DFT results

| Crystal | Space group | System | Method | Substitution energy [eV] |
|---|---|---|---|---|
| In₉Ir₂Ba | No. 191 | Cd-on-In substitution (Cd_In) (10-fold site), on 1 of 18 sublattice sites | MACE-MPA-0 (machine-learned potential) | 0.15 |